DFT results

Within r2SCAN, BiAsO3 [P-1] is found to have a density of 6.82 g/cm³, an energy above competing phases of 58 meV/atom and a cohesive energy of 4.02 eV/atom.